Crystal, Symmetry, Case, Method, Remark, Result
wurtzite CuI, -, "Se substitutional on I, 1/18 substitution", PBE+D3(BJ), doubtful: it includes the strain energy of another functional's geometry, energy of substitution 0.44 eV
PdS2Se4Ta2, "Cm, monoclinic", -, PBEsol, doubtful: it includes the strain energy of another functional's geometry, enthalpy of formation -0.77 eV per atom